First-principles data

Task: estimate the DFT-HSE06 result for CuAlSeTe [I212121].
Answer: cell parameter a 5.853 Å, lattice parameter b 5.885 Å, c 11.50 Å, ρ_calc 4.983 g/cm^3, mean nearest-neighbour (NN) spacing 2.483 Å and average distance d_avg from Al to the 4 nearest atoms 2.517 Å

Task: estimate the DD-RSH-CAM+SOC result for ordered Cs1.5Rb0.5Te [P-4m2] (-0.75% (001) biaxial strain).
Answer: computed bandgap energy 3.48 eV

Task: estimate the WC result for Cu3V [Pm-3m].
Answer: magnetic moment 0.75 Bohr magnetons per atom

Q: What does DFT-r2SCAN give for Pd4InGaAl4 [C2/m] (-3% uniaxial strain along [001])?
A: The volume per atom is 16.5 Å3/atom.

Task: estimate the GW (G₀W₀@r2SCAN) result for magnesium cyanamide (MgCN2) [R-3m] (+1% uniaxial deformation along [0001], cell otherwise fixed).
Answer: computed bandgap energy 6.43 eV

Task: estimate the GW (G₀W₀@r2SCAN) result for KSnFI2 [P21/m] (+1.5% biaxial strain in the (001) plane).
Answer: computed direct band gap 3.971 eV

Q: What does DD-RSH-CAM give for Ti2Pt2GeSi [R3m] (-0.75% uniaxial strain along [0001])?
A: The computed bandgap energy is 1.38 eV.

Q: What does EAM (force field) give for L12 trinickel aluminide (under uniaxial strain of +1% in the [001] direction)?
A: The energy relative to the unstrained structure is 0.389 meV atom⁻¹ and the uniaxial stress (tension positive) is 1.187 GPa.

Task: estimate the DFT-PBEsol result for GaBNP [P3m1] (remark: without LO-TO splitting).
Answer: top zone-centre optical mode 884 cm^-1

Q: What does DFT-r2SCAN give for NaKRbFrOBr2 [Imm2] (remark: doubtful)?
A: The hole eff. mass (directional harmonic avg.) is 2.652 m0.

Task: estimate the DFT-PBEsol result for GaZn3Ti2 [Pmm2] (constrained to the Zr2Zn3Ga lattice).
Answer: density of states within about 0.2 eV of the Fermi energy 0.707 states/eV per atom, free-carrier plasma energy averaged over all directions 3.012 eV and ⟨ρλ⟩ (orientational average) 16.34 10⁻¹⁶ Ω m²

Q: What does MACE-MPA-0 (machine-learned potential) give for GaPd2Sc [P63/mmc]?
A: The Hill shear modulus is 35.96 GPa, the Hill Young's modulus EH is 97.37 GPa, the C11 is 169.5 GPa, the C12 is 88.01 GPa, the C13 is 80.29 GPa and the C33 is 164.9 GPa.

Task: estimate the DFT-r2SCAN result for Al2InN3 [P-3m1] (under uniaxial strain of +3% in the [1-100] direction) (remark: doubtful).
Answer: c-axis lattice thermal conductivity at 300 K 9.756 W m-1 K-1

Task: estimate the DFT-r2SCAN result for tetragonal germanium phosphide [I4mm].
Answer: cell parameter a 3.535 Å, c 5.723 Å, ρ_calc 4.810 g/cm^3 and mean nearest-neighbour (NN) spacing 2.384 Å
When it is measured, a = 3.544, c = 5.581 Å (tetragonal high-pressure phase (distorted NaCl), quenched, X-ray precession photographs) and the density is 4.9 g/cm³ (tetragonal high-pressure phase (distorted NaCl), quenched, X-ray density).

Task: estimate the WC result for Sn2GaAg [P4/mmm].
Answer: density of states within about 0.2 eV of the Fermi energy 0.363 states/eV per atom

Task: estimate the rigid-ion Morse (force field) result for SnTiO4 [I-4m2].
Answer: maximum zone-centre phonon frequency ω_max of the modelled cell 886.9 cm^-1 and mixing enthalpy with respect to I41/amd TiO2 and I41/amd SnO2 12.22 meV atom⁻¹

Task: estimate the PET-OMAD-S (machine-learned potential) result for Cu3Rh2IrMg6 [C2/m] (6 GPa) (remark: without LO-TO splitting).
Answer: top zone-centre optical mode 372 cm^-1

Q: What does DFT-PBEsol give for HfRu2Al [R-3m]?
A: The density of states within about 0.4 eV of the Fermi energy is 0.806 states/eV per atom and the maximum zone-centre phonon frequency ω_max of the modelled cell is 292.3 cm^-1.

Q: What does DFT (LDA) give for MnCu8 [I4/mmm] (remark: not the ground state; doubtful: it includes the strain energy of another functional's geometry)?
A: The formation energy is 0.13 eV atom⁻¹.

Task: estimate the PBEsol+SOC result for Pb2CdSeTe2 [I-4m2] (remark: without LO-TO splitting).
Answer: top zone-centre optical mode 139 cm^-1

Q: What does DFT-PBEsol give for C15 Ni2La?
A: The density of states within about 0.2 eV of the Fermi energy is 0.593 states/eV per atom.

Q: What does DFT-r2SCAN give for InGeSbI6 [P312]?
A: The volume per atom is 43.0 Å3/atom.

Q: What does DFT-r2SCAN give for Al2In2PSb3 [R3m]?
A: The formation energy is -0.25 eV atom⁻¹.

Q: What does PBEsol+SOC give for AgNi3Fe2 [P4/mmm]?
A: The density of states within about 0.2 eV of the Fermi energy is 0.785 states/eV per atom, the highest spin magnetic moment among all atomic sites is 2.580 μ_B and the largest orbital moment magnitude on any atom is 0.056 μ_B.